Computed values

HSEsol predicts that Mn₅FePt₂Ni₈ (P1̄, triclinic) ((001) plane strained biaxially by -1%) has a magnetic moment per atom of 1.8 μ_B/atom. r2SCAN predicts that YInMn₂O₇ (Imma, orthorhombic) has a ΔE_f of -2.5 eV atom⁻¹. MACE-MPA-0 (machine-learned potential) gives K3Tl2Br5 (I4/mmm) (remark: without LO-TO splitting) an ω_max(Γ) of 141 1/cm. HISS predicts that MnCoPd₂Ni₂ (P2/m, monoclinic) (-1.5% uniaxial strain parallel to [010]) (remark: doubtful: the cell isn't fully relaxed) has a calculated energy band gap of 0.0 eV.